Simulation summary

Formula	Space group	Functional	Electronic DOS in a window of about ±0.4 eV centered on the Fermi energy [states/eV per atom]	Spin polarisation in the vicinity of the Fermi level [%]	Maximum local spin moment [Bohr magnetons]	Energy relative to the composition-weighted average of Co2CuAl2 and Co2AgAl2 in their I4/mmm forms [meV per atom]
Co6CuAg2Al6	Fmmm, orthorhombic	PBEsol	0.733	-48.03	1.183	12.10